Calculated properties

We ran HSE06 on Ti on Si's site next to interstitial N in 4H-SiC (space group P63mc) (4H polytype, charge 0, spin 1/2, on the quasi-cubic site of Si, about Cs symmetry, nucleus: Si with 4 C at 1.85 to 1.90 Å, 4.14 Å from the atom with the most spin, mean of 2 alike) and found that its net unpaired spin inside the atomic Voronoi polyhedron is 0.007 electrons, its net s-electron spin within the atom's projector augmented-wave sphere is 0.001 electrons, its local p-channel spin population (PAW-sphere projection) is 0.004 electrons and its d-orbital spin population in the atom's PAW sphere is 0.001 electrons. We ran r2SCAN on HSE06 geometries on Zr at the Hf position next to N at the O position in ferroelectric orthorhombic HfO₂ (charge 0, spin 1/2, on the O site with 3 Hf at a mean 2.10 Å, about C1 symmetry, nucleus: Hf with 6 O at 2.04 to 2.26 Å and 1 N at 2.18 Å, 2.18 Å from the atom with the most spin) (remark: the electron may be partly the host's own) and found that its net unpaired spin inside the atomic Voronoi polyhedron is -0.007 electrons. When P at the Si position next to Al at the Si position in ZrSiO₄ (space group I4₁/amd) (charge +1, spin 1/2, about Cs symmetry, nucleus: Si with 4 O at 1.63 Å, 3.32 Å from the atom with the most spin) is calculated with DD-PBE0 on HSE06 geometries, the net unpaired spin inside the atomic Voronoi polyhedron is -0.001 electrons. We ran HSE06 on Y at the Hf position next to a Si-on-Hf antisite defect in hafnon (HfSiO₄) (charge 0, spin 1/2, about Cs symmetry, nucleus: Hf with 8 O at 2.11 to 2.29 Å, 4.64 Å from the atom with the most spin) (remark: a lower, rearranged state exists) and found that its net unpaired spin inside the atomic Voronoi polyhedron is -0.001 electrons.